Computed values

Calculations on Mg2ZnCdHg2Te6 in Pmm2, No. 25 (m/n superlattice, m = 1, n = 1) with PET-OMAD-S (machine-learned potential) yield a G_Hill of 12.23 GPa, an isotropic Young's modulus in the Voigt–Reuss–Hill (VRH) scheme of 33.29 GPa, a ν_H of 0.361, an isotropic aggregate V_P of 3.098 km/s, a polycrystalline transverse sound velocity of 1.447 km/s and an elastic-constant Debye temperature T_D of 151.2 K. Calculations on In2GaAlAs4 in Pm, No. 6 with r2SCAN+D3(BJ) (remark: doubtful: it includes the strain energy of another functional's geometry) yield a formation enthalpy of -0.40 eV/atom. With AM05, we obtain for niobium gallium carbide MAX phase a N(E) within ~0.4 eV of E_F of 0.418 states/eV per atom. Calculations on MoGeSi in Cmmm, No. 65 with r²SCAN yield a ρ of 7.658 g/cc, a mean NN distance of 2.619 angstrom, a unit cell dimension a of 4.618 angstrom, a b-axis length of 8.006 angstrom, a c lattice constant of 4.614 angstrom and a mean separation ⟨d⟩ between molybdenum and its 10 closest neighbors of 2.661 angstrom. With SevenNet-0 (machine-learned potential), we obtain for CoNiP2 in P-3m1, No. 164 an elastic stiffness coefficient c44 of 45.58 GPa, a highest phonon frequency at q = 0 for the cell used in the calculation of 388.9 cm^-1, a ν_H of 0.416, an isotropic aggregate V_P of 6.482 km/s, a polycrystalline transverse sound velocity of 2.453 km/s and an elastic-constant Debye temperature T_D of 362.3 K. Calculations on a two-dimensional (2D) nanosheet of MoSe2 (molybdenum diselenide) (bilayer, 180° twist, Se on top of Mo) with vdW-DF yield a conduction band minimum below the vacuum level of 4.09 eV. Calculations on In2MnAlO6 in P-6m2, No. 187 (m/n superlattice, m = 1, n = 1) with PBEsol yield a magnetization M of 0.37 μB/atom. With LAK, we obtain for BaCaZrNbO6 in Cm, No. 8 (m/n superlattice, m = 1, n = 1) (remark: doubtful: it includes the strain energy of another functional's geometry) a formation enthalpy of -3.32 eV/atom. Calculations on a two-dimensional (2D) nanosheet of Bi2Se3 (bismuth selenide) (bilayer, parallel stacking, Se over Se) with PBE+D3(BJ) yield a computed lowest direct band-gap energy E_dir of 0.765 eV. Calculations on HfSn3S8 in R-3m, No. 166 with MACE-MPA-0 (machine-learned potential) yield an average volume per atom of 23.9 A^3/atom. With PBE+D3(BJ), we obtain for a two-dimensional (2D) nanosheet of Bi2Te3 (bismuth telluride) (bilayer, one layer rotated by 180°, Te over deeper-lying Te) an interlayer binding energy of the bilayer of 0.414 J m-2. Calculations on a two-dimensional (2D) nanosheet of ordered InSe0.5S0.5 (2L, θ = 0°, Se-over-hollow registry) with PET-MAD-S 1.6+D3(BJ) (machine-learned potential) yield an interlayer binding energy of the bilayer of 0.296 J m-2. With WC, we obtain for Pb2MnSe2Te in P3m1 a maximum site-projected spin moment of 4.547 μ_B. With BLYP, we obtain for Ti2PdPtGeSi in P-4m2, No. 115 (m/n superlattice, m = 2, n = 2) (remark: doubtful: it includes the strain energy of another functional's geometry) a formation enthalpy of -0.74 eV/atom. With PBE, we obtain for ScInN2 in P3m1 (4 + 4 superlattice) (remark: doubtful: it includes the strain energy of another functional's geometry) a formation enthalpy of -0.83 eV/atom. Calculations on SnGeSe2 in Cm with PBE yield a formation enthalpy of -0.32 eV/atom. Calculations on B2NAs in R3m, No. 160 with PBE yield a formation enthalpy of 0.16 eV/atom. As measured, WO3 (P21/c) has an electron mass of 0.9 m_e (298 K, approximate value). Calculations on WO3 (tungsten trioxide) in R-3c, No. 167 with PBEsol (remark: doubtful) yield an electron effective mass of 0.25 m_0. With r2SCAN+rVV10, we obtain for a two-dimensional (2D) nanosheet of MoTe2 (molybdenum ditelluride) (two monolayers stacked with a 180° twist, tellurium above tellurium) a conduction band minimum below the vacuum level of 3.91 eV. Calculations on AlGaSb2 in P3m1 with rSCAN (remark: doubtful: it includes the strain energy of another functional's geometry) yield a formation enthalpy of -0.26 eV/atom. With PBEsol+D3(BJ), we obtain for InAlGaN3 in Pmm2, No. 25 (m/n superlattice, m = 2, n = 2) an electron effective mass of 0.14 m_0. Calculations on a two-dimensional (2D) nanosheet of ZrS2 (zirconium disulfide) (bilayer, 180° twist, S on top of Zr) with PBE+D3(BJ) yield an interlayer binding energy of the bilayer of 0.363 J m-2. With PBEsol, we obtain for Ti6AlInC2 in P4/mmm, No. 123 (m/n superlattice, m = 1, n = 1) a formation enthalpy of -0.63 eV/atom. With r²SCAN, we obtain for Th2P2SeS in P21/m (2 + 2 superlattice) a mean separation ⟨d⟩ between sulfur and its 5 closest neighbors of 2.986 angstrom and a mean separation ⟨d⟩ between selenium and its 5 closest neighbors of 3.081 angstrom.